Calculated properties

[FeCl(OH)(H$_2$O)$_4$]⁺ in aqueous solution, oct., spin mult. 6 by B3LYP-D4/C-PCM with no outer waters -> bond length from Fe to Cl 2.288 Å, bond length from Fe to hydroxide 1.848 Å, shortest bond length from Fe to water 2.134 Å, longest bond length from Fe to water 2.185 Å